At the r2SCAN meta-GGA level, a-Al₂O₃/a-In₃GaZn₂O₈ interface with a nearby oxygen vacancy (3.2 Å into the amorphous Al2O3 from interface 1, at a site bonded to 3 Al) (remark: one site in one model; shallow levels aren't counted; a lower structure may be missing) shows a stable charge q between the valence and conduction band edges of a-In₃GaZn₂O₈ of 2 e.
According to r2SCAN meta-GGA, V_In with 2 added H near the a-HfO₂/a-In₃GaZn₂O₈ interface (3.2 Å into the amorphous In3GaZn2O8 from interface 1) (remark: one site in one model; shallow levels aren't counted) has a stable charge q between the valence and conduction band edges of a-In₃GaZn₂O₈ of -1 e.